First-principles data

| Compound | System | Theory | Remark | Transition level above valence band of amorphous HfO2 (+1/0) [eV] | Transition level above valence band of amorphous HfO2 (-1/-2) [eV] |
|---|---|---|---|---|---|
| near-interface O vacancy with both H and F added, for a-HfO2 on a-SiO2 | 0.3 Å into the amorphous HfO2 from interface 1 | DFT-HSE06 | one site in one model; a metastable level; this method missed its lab check | 1.27 | 4.12 |